Simulation summary

Formula & Symmetry & Case & Functional & Remark & Result \\
\hline
RhCs4O4(010) surface & C2/m, monoclinic & 13.2 Å film & mBEEF & - & ionization potential 3.62 eV \\
ScMo5 & Cmmm & - & hybrid DFT (HSE06) & doubtful: it includes the strain energy of another functional's geometry & ΔH_f 0.05 eV atom⁻¹ \\
Ni5PdPtFe & P4/mmm, tetragonal & Co_Ni (next to 4 Fe and 8 Ni), 1 in 20 & DFT (PBEsol) & - & lattice parameter along the a axis 3.666 angstrom; cell length c 6.978 angstrom; ⟨d⟩ from the doped site to its 12 NNs 2.490 angstrom; relative variation of the volume per atom 0.022 % \\
Mn3CrMo2 & R-3m, rhombohedral & Ni_Cr, 1 in 4 & DFT (r2SCAN) & - & substitution energy E_sub -0.26 eV \\
bridgmanite (magnesium metasilicate) & Pnma, orthorhombic & Cu_Mg, 1 in 8 & DFT (LDA) & - & total magnetic moment per cell 0.999 μ_B; largest single-site spin moment (m_max) 0.589 μ_B \\
AuAg2In & I-4m2 & Cd substituting for In, 1 in 8 & DFT (PBEsol) & - & density of states N(E) averaged over approximately E_F ± 0.4 eV 0.302 states/eV per atom \\
Pd2Te2SeS & P3m1, trigonal & two-dimensional (2D) nanosheet, 1 layer & r2SCAN+D3(BJ) & - & ΔH_f -0.21 eV atom⁻¹ \\
kyanite (Al2SiO5) & - & Cu_Si (site 2 of 2), 1 in 8 & MS-PBEl & - & total magnetic moment per cell 3 μ_B; largest single-site spin moment (m_max) 1.079 μ_B \\
IrSc6Sb2(10-10) surface & P-62m, hexagonal & 13.2 Å film & DFT (r2SCAN) & - & mean NN distance 2.821 angstrom; film thickness (nucleus to nucleus) 11.37 angstrom; shortest interatomic distance 2.614 angstrom \\
MgZr3N & Pmmm & neutral Zr-on-Mg antisite, 30-atom cell, from the pure elements & MACE-MPA-0 (machine-learned potential) & - & formation energy E_f 0.02 eV \\
Ru2EuAs2(101) surface & I4/mmm, tetragonal & 3.9 Å film & DFT (r2SCAN) & - & magnetization M 1.33 μB/atom \\
Cr5Mo4(110) surface & I4/mmm, tetragonal & 6.3 Å film & DFT (LDA) & - & computed E_g 0.00 eV \\
RhRuBaP2(100) surface & I-4m2, tetragonal & 5.9 Å film & DFT (PBEsol) & - & work function 3.98 eV \\
Sn2Au2Pd & C2/c, monoclinic & - & DFT (r2SCAN) & - & atomic volume 19.9 A^3/atom \\
Ga8Se3S5 & P1 & Cl substituting for Se (site 1 of 3), 1 in 6 & PET-OMat-S+D3(BJ) (machine-learned potential) & - & substitution energy E_sub -0.19 eV \\
UCo2Ge2 & I4/mmm & Mn substituting for Co, 1 in 10 & DFT (PBEsol) & doubtful & substitution energy E_sub 0.32 eV \\